Crystal	Case	Functional	Remark	Thermochemical threshold at 0 K [eV]
fragmentation of the vapor-phase ZrF₄(py) complex on electron capture into a ZrF₄⁻ ion and a pyridine molecule	py: pyridine	B2GP-PLYP-D3(BJ)//ωB97X-D3(BJ)	not checked against measurements	0.58
gas-phase dissociative ionization e⁻ + Cu(acac)(SMe2) → Cu(acac) + Me2S⁺ + 2 e⁻	acac: acetylacetonato	r²SCAN-D4//ωB97X-D3(BJ)	not checked against measurements	9.95
the gas-phase dissociative ionization e⁻ + IrF(CO)3 → Ir(CO)3⁺ + F + 2 e⁻	-	B2GP-PLYP-D3(BJ)//ωB97X-D3(BJ)	not checked against measurements	12.39
electron-induced loss of a singly charged chlorine cation from gas-phase HfFCl leaving neutral HfF and 2 free electrons	-	r²SCAN-D4//ωB97X-D3(BJ)	not checked against measurements	18.23
gas-phase dissociative electron attachment e⁻ + AlCpCl2 → AlCpCl + Cl⁻	-	PBE0-D3(BJ)//ωB97X-D3(BJ)	not checked against measurements	1.20
the gas-phase dissociative ionization e⁻ + HfCl(OMe)2 → HfCl(OMe)⁺ + OCH3 + 2 e⁻	-	r²SCAN-D4//ωB97X-D3(BJ)	not checked against measurements	11.76
gas-phase ion-pair dissociation e⁻ + PH₂(SH) → PH(SH)⁺ + H⁻ + e⁻	-	r²SCAN-D4//ωB97X-D3(BJ)	not checked against measurements	10.64
gas-phase electron-impact dissociative ionization e + TaCl₄I → TaCl₃I⁺ + Cl + 2e	-	B2GP-PLYP-D3(BJ)//ωB97X-D3(BJ)	not checked against measurements	10.53